Calculated properties

* a shorted capacitor of wurtzite AlN (0001) between Pt(111) electrodes, 8 cation planes thick, fcc Pt strained to fit the film, abrupt single-domain model, with 2/3 N added for each outermost cation at its top interface, polarized toward the top interface: PBEsol on r2SCAN+rVV10 geometries (remark: not checked against measurements; an electrode reconstructed; an electrode reconstructed in the reference capacitor; includes any change in the interface's reconstruction) energy relative to the stoichiometric interface (N₂ reference at 0 K, uncorrected) 0.96 eV per N added
* RhCp(CO)2 adsorbed on Rh(211) precovered with 11.2 H per nm², 1.78 nm² cell: rev-vdW-DF2 (remark: this method missed its lab check on clean surfaces; an adsorbate's ring lies on the surface, and has nearly left its metal) adsorption energy (negative values indicate binding) -3.68 eV